DFT results

At the r2SCAN meta-GGA level, PdCu5Al2 in Pbam, No. 55 shows a formation energy per atom of -0.29 eV atom⁻¹.
According to r2SCAN+rVV10, GaAlBr4 in Pnna, No. 52 has a formation energy per atom of -1.03 eV atom⁻¹.
According to r2SCAN meta-GGA, LaZrCu10 in Pmmm, No. 47 has a formation energy per atom of -0.10 eV atom⁻¹.
According to r2SCAN meta-GGA, SrCaPd5As2 in P4/mmm, No. 123 has a formation energy per atom of -0.76 eV atom⁻¹.
At the r2SCAN+rVV10 level, TlCuPaTe4 in P21/m, No. 11 shows a formation energy per atom of -0.61 eV atom⁻¹.
According to r2SCAN+U, KMo3O6(PO4)2 in P21/m, No. 11 has a formation energy per atom of -2.21 eV atom⁻¹.
At the r2SCAN meta-GGA level, Ca5Pd4Ag in P4/mmm, No. 123 shows a formation energy per atom of -0.59 eV atom⁻¹.
At the r2SCAN meta-GGA level, SrPdIn2 in Cmcm shows a formation energy per atom of -0.70 eV atom⁻¹.